Computed values

| Crystal | Symmetry | Case | Theory | Reflectance at 589 nm [%] | Refractive index at 589 nm | Extinction coefficient at 589 nm | Refractive index at 193 nm | Extinction coefficient at 193 nm |
|---|---|---|---|---|---|---|---|---|
| tetragonal Mg-Al compound Mg3Al | I4/mmm | - | DFT (PBEsol) | 88.62 | 0.990 | 5.553 | 0.102 | 1.590 |
| tetragonal Fe-Pt-Ni compound Fe4Pt5Ni | P4/mmm | at 1.5 gigapascals | r2SCAN meta-GGA | 60.61 | 3.656 | 3.930 | 1.294 | 1.733 |
| orthorhombic Hf-Cu-Ga compound HfCuGa | Pnma | at the lattice parameters of HfCuSi | DFT (PBEsol) | 52.41 | 2.752 | 3.009 | 2.028 | 2.415 |
| tetragonal tantalum boride (Ta2B) | I4/mcm | +1.5% equibiaxial strain in (001) | DFT (PBEsol) | 48.63 | 3.734 | 2.581 | 2.484 | 2.108 |